{"formula": "tetragonal PbTiO3", "sg": "P4mm", "case": "Ce on Pb's site", "xc": "DD-RSH-CAM", "distance from the Ce atom to its nearest neighbour, O (charge +2) [Å]": 2.26, "displacement of the Ce atom from the lattice site (charge +2) [Å]": 0.15, "distance from the Ce atom to its nearest neighbour, O (charge +1) [Å]": 2.43, "displacement of the Ce atom from the lattice site (charge +1) [Å]": 0.03}